Ga<sub>4</sub>AlSbAs<sub>4</sub> (I-4m2)
functional: PBE+D3(BJ)
hole mass (harmonic mean over directions): 0.085 m_e